DFT results

tetragonal ZrVP (I4/mmm) / r²SCAN / width of the energy window where the principal components of Re ε differ in sign 0.00 eV / C* value in CIELAB colour space 3 / L* 80 / CIELAB a* -2 / b* (yellowness/blueness) 1 / minimum ħω_p over polarizations 3.10 eV